First-principles data

RPBE + harmonic transition-state theory on rescaled rev-vdW-DF2 geometries and vibrations predicts that O in-diffusion at Al/Sc-terminated Al3Sc(111) (most weakly bound O adatom at a coverage of 10.3 atoms/nm² (9 per cell), the rest remaining adsorbed, from its most stable surface site to its most stable subsurface site within 2.15 Å of the surface) (remark: not checked against measurements; the layer reconstructs the surface, and other reconstructions may be lower) has a log10 of the rate constant in s⁻¹ (200 °C) of -2.4, a log10 of the rate constant in s⁻¹ (300 °C) of 0.3 and a log10 of the rate constant in s⁻¹ (400 °C) of 2.2.
DD-r²SCAN gives P on Si's site next to a vacancy of O in alpha-quartz SiO2 (P3221) (net spin 1 μB at charge +2 and 0 μB at charge +1, in a metastable form at charge +1) (remark: such values missed their lab check) a relaxation energy (charge +2, from the geometry of charge +1) of 1.88 eV, a Huang Rhys factor (charge +2, from the geometry of charge +1) of 35, an effective phonon energy (charge +2, along the +2/+1 configuration coordinate) of 47 meV, a relaxation energy (charge +1, from the geometry of charge +2) of 2.10 eV, a Huang Rhys factor (charge +1, from the geometry of charge +2) of 36 and an effective phonon energy (charge +1, along the +2/+1 configuration coordinate) of 53 meV.